DFT results

According to PBEsol with spin–orbit coupling, monoclinic hafnium telluride (HfTe3) (P2_1/m, monoclinic) has a phonon energy below which half of the resistivity at 77 K lies of 10 meV.
According to r²SCAN, tetragonal HoRh2B2C (I4/mmm, tetragonal) has a phonon energy below which half of the resistivity at 77 K lies of 11 meV.
According to PBEsol with spin–orbit coupling, tetragonal intermetallic Ta8Rh (I4/mmm, tetragonal) has a phonon energy below which half of the resistivity at 77 K lies of 14 meV.
At the r²SCAN level, cubic intermetallic Cu4Al (P2_13, cubic) shows a phonon energy below which half of the resistivity at 77 K lies of 13 meV.
According to r²SCAN, orthorhombic Y4CN (Imma, orthorhombic) has a phonon energy below which half of the resistivity at 77 K lies of 16 meV.
At the PBEsol with spin–orbit coupling level, FeSi-type PtAl shows a phonon energy below which half of the resistivity at 77 K lies of 12 meV.
According to PBEsol with spin–orbit coupling, hexagonal zirconium zinc antimonide (Zr5ZnSb3) (P6_3/mcm, hexagonal) has a phonon energy below which half of the resistivity at 77 K lies of 14 meV.
According to PBEsol with spin–orbit coupling, cubic intermetallic TaW (Fd-3m, cubic) has a phonon energy below which half of the resistivity at 77 K lies of 18 meV.
At the r²SCAN level, hexagonal intermetallic LaMg4Cu (P-62m, hexagonal) shows a phonon energy below which half of the resistivity at 77 K lies of 10 meV.
According to r²SCAN, eta-Ti3N2 has a phonon energy below which half of the resistivity at 77 K lies of 26 meV.
According to PBEsol with spin–orbit coupling, cubic scandium thallium boride (Sc3TlB) (Pm-3m, cubic) has a phonon energy below which half of the resistivity at 77 K lies of 13 meV.
According to PBEsol with spin–orbit coupling, BaIr2P2 (I4/mmm) has a phonon energy below which half of the resistivity at 77 K lies of 9.5 meV.
At the PBEsol with spin–orbit coupling level, orthorhombic intermetallic Ba4PtGa3 (Pmm2, orthorhombic) shows a phonon energy below which half of the resistivity at 77 K lies of 6.4 meV.
According to r²SCAN, tetragonal intermetallic RhCu8 (I4/mmm, tetragonal) has a phonon energy below which half of the resistivity at 77 K lies of 16 meV.
According to PBEsol with spin–orbit coupling, PdBi (P63/mmc) has a phonon energy below which half of the resistivity at 77 K lies of 7.9 meV.
At the r²SCAN level, orthorhombic hafnium titanium nitride (HfTi2N3) (Immm, orthorhombic) shows a phonon energy below which half of the resistivity at 77 K lies of 18 meV.